First-principles data

Nb4S3Se3 (No. 2), 2/2 SL | DFT-r2SCAN | average distance from S to its 3 nearest neighbors 2.475 Å
Mo3S2Se4Te2W (No. 6), 2/2 SL | HSE06+D3 | average distance from S to its 3 nearest neighbors 2.401 Å | average distance from Te to its 3 nearest neighbors 2.681 Å